r²SCAN gives F<sub>7</sub>SrTa(10-1) surface (P2<sub>1</sub>/m, No. 11) a surface energy σ of 0.4 J m⁻².

r²SCAN predicts that the (201) surface of La2BC (C2/m) has a surface energy σ of 0.7 J m⁻².

r2SCAN+U+rVV10 gives MoO<sub>7</sub>RbRe(110) surface (Cmc2<sub>1</sub>, No. 36) a surface energy σ of 0.5 J m⁻².

r²SCAN gives the (210) surface of WNiPt (Pnma) (no spin) a surface energy σ of 2.4 J m⁻².

r²SCAN gives CoGe<sub>2</sub>Tb(001) surface (Cmcm, No. 63) (treated as non-magnetic) a surface energy σ of 1.2 J m⁻².

r2SCAN+rVV10 predicts that the (211) face of aluminium antimonide (AlSb) (Pm-3n, No. 223) has a surface energy σ of 0.4 J m⁻².

GGA-PBEsol predicts that Ni<sub>2</sub>SiTa(10-10) surface (P6<sub>3</sub>/mmc, No. 194) (treated as non-magnetic) has a surface energy σ of 2.8 J m⁻².

r²SCAN gives GdLu<sub>3</sub>O<sub>6</sub>(100) surface (Ia-3, No. 206) a surface energy σ of 2.5 J m⁻².

r²SCAN gives NaS<sub>3</sub>Y<sub>2</sub>(0001) surface (P6<sub>3</sub>/mmc, No. 194) (alternate slab termination) a surface energy σ of 0.7 J m⁻².

r²SCAN predicts that the (211) surface of TaNbCu2Al2 (Amm2) has a surface energy σ of 2.4 J m⁻².

r²SCAN gives the (10-14) surface of PbScS2 (R-3m) (remark: perhaps lowered by a distortion) a surface energy σ of 0.3 J m⁻².

r²SCAN predicts that the (100) surface of ZnSiSb2 (I-42d) has a surface energy σ of 0.6 J m⁻².